Simulation summary

compound	system	functional	remark	most stable defect charge state with the Fermi energy at the amorphous InGa3Zn2O8 valence-band edge [e]
single oxygen vacancy with an added NH unit near the amorphous HfO2/amorphous InGa3Zn2O8 heterointerface	z = 0.7 Å into amorphous InGa3Zn2O8, with z = 0 at interface 1	HISS	one site in one model; shallow levels aren't counted; the passivant doesn't stay bonded at the defect; the defect moves or rebonds away from this site; includes a wider rearrangement of the stack; a more oxidized form may be more stable	6